First-principles data

[PBEsol ΔSCF on r2SCAN+rVV10 geometries] non-crystalline Al2O3 carrying 7.2 OH per nm² of surface, surface Al atom (bonded to 5 O, and to P of the adsorbate; 2.0 Å below the adsorbate-free surface's top heavy atom) beside intact adsorbed PH3, at a coverage of 0.90/nm² (remark: its lab check passed, but had no case like this; one small patch, and a learned potential made the glass; the surface is metastable, as it has a lower form; its calibration, in a metal, may not carry over): core-level Al 2p3/2 binding energy (from the vacuum level of the adsorbate-free surface, calibrated to one measured line) = 79.56 eV